Simulation summary

When YMgInCl6 (P-31c, No. 163) is calculated with r²SCAN+rVV10, the hull distance is 34 meV/atom, the cohesive energy per atom is 4.00 eV/atom and the D_calc is 2.81 g/cm^3.

We ran r2SCAN on Nb2Cr3Ir (P63/mmc, No. 194) and found that its imaginary part of the interband dielectric function at 3 eV is 24 and its imaginary part of the interband dielectric function at 5 eV is 13.

We ran r2SCAN on LiInF4 (Pbcn, No. 60) and found that its r2SCAN band gap without spin-orbit coupling is 5.18 eV.

We ran r²SCAN+rVV10 on Cs2AgHgCl6 (I4/mmm, No. 139) and found that its average Bader volume per Cs atom is 37.6 Å³, its average Bader volume per Ag atom is 16.4 Å³, its average Bader volume per Hg atom is 19.5 Å³ and its average Bader volume per Cl atom is 29.8 Å³.